First-principles data

Compound; Space group; System; Method; Remark; Result
Mg3Cd5Si4; P-43m; -; r²SCAN; -; volume 21 Å3/atom
chalcopyrite magnesium silicon arsenide; I-42d; Cr incorporated on the Si sublattice (CrSi), 1/16 substitution; r²SCAN; -; "cell length a 5.910 Å; c lattice constant 10.74 Å; average distance from the dopant site to its 4 nearest neighbors 2.378 Å; relative change in volume per atom 0.227 %"
Rh4Al; I4/m; (110) surface, 16.9 Å film; EV93; -; density of states within about 0.2 eV of the Fermi energy 1.147 states/eV per atom
PbSr₂F₆; Immm; -; GGA-PBEsol; -; "directionally averaged hole effective mass (harmonic mean) 3.055 m_e; G_VRH 30.06 GPa; E_Hill 79.45 GPa; largest normal-mode wavenumber at the simulation cell's Brillouin-zone center 328.1 cm^-1; ν_VRH 0.322; v_L (polycrystal) 4.512 km s⁻¹"
ordered In₀.₅Al₀.₅P; Pm; Pb incorporated on the In sublattice (PbIn) (site 3 of 3), 1/6 substitution; r2SCAN+rVV10; doubtful; "net spin magnetization integrated over the cell 0.111 Bohr magnetons; largest local spin magnetic moment μ_spin 0.020 Bohr magnetons"
Y2Ir4Ge3Si; P-4m2; neutral Ir vacancy (site 1 of 3), 30-atom cell, from the pure elements; GGA-PBEsol; -; ΔE_f 1.5 eV
In₄La₃Mg₂ (010); C2/m; 5.0-Å-thick slab; r²SCAN; -; surface energy 0.9 J/m2
Rh₃Ti₂Mg; P4/mmm; neutral Ti vacancy (VTi), supercell size: 24 atoms; SG4; -; density of states within about 0.4 eV of the Fermi energy 0.485 states/eV per atom
GaRu₂W (110); P4/mmm; 4.2-Å-thick slab; TM; -; density of states within about 0.2 eV of the Fermi energy 0.804 states/eV per atom
ordered GaP₀.₇₅Sb₀.₂₅; P3m1; neutral P vacancy (VP) (site 3 of 3), supercell size: 32 atoms; r²SCAN; -; calculated energy of the lowest unoccupied state relative to the highest occupied state 0.000 eV
Mg3CdO4; Pmn21; Cu substituting for Cd, 1 in 4; r2SCAN+D3(BJ)-ATM; doubtful: it includes the strain energy of another functional's geometry; energy of substitution 1.8 eV
Cd₃LiKO₄; Cm; Hg incorporated on the Cd sublattice (HgCd) (site 2 of 3), 16.7% Hg doping; HSE; -; "cell length a 11.89 Å; unit-cell edge length b 3.625 Å; c lattice constant 8.591 Å; average distance from the dopant site to its 4 nearest neighbors 2.269 Å; relative change in volume per atom 0.844 %"
GaAlIn₄As₄Sb₂; C2/m; -; HSE; -; density of states within about 0.4 eV of the Fermi energy 0.362 states/eV per atom
Hg₉Cd₃Mg₃PTe₁₄; Cm; -; HSE; -; "calculated width of the largest electronic gap close to E_F 0.564 eV; calculated energy of the lowest unoccupied state relative to the highest occupied state 0.000 eV"
LaCu2Zn2; I4/mmm; -; r²SCAN; -; density of states within about 0.4 eV of the Fermi energy 0.615 states/eV per atom
AuNiPdTi (100); I-4m2; 5.8-Å-thick slab; MS-B86bl; doubtful: it includes the strain energy of another functional's geometry; surface energy 2.1 J/m2